First-principles data

Within RPBE on rescaled PBEsol geometries, adsorbed atomic P on the (111) surface of Cu in Fm-3m (unreconstructed, with the A step (close-packed, with a square microfacet), on the vicinal (557) surface with terraces 12.4 Å wide, one P per 7.6 Å of step) (remark: the same calculation in r2SCAN+rVV10 missed its lab check) is found to have a binding energy to the step (from its best terrace site to its best step site, positive if it gathers at steps) of 0.78 eV, a change in the step energy per length (on moving the P from the terrace to the step) of -100 meV/Å, a log10 of the ratio of its best step site's occupancy to its best terrace site's (dilute Boltzmann estimate at 25 °C) of 13.2, a log10 of the ratio of its best step site's occupancy to its best terrace site's (dilute Boltzmann estimate at 200 °C) of 8.3 and a log10 of the ratio of its best step site's occupancy to its best terrace site's (dilute Boltzmann estimate at 400 °C) of 5.8.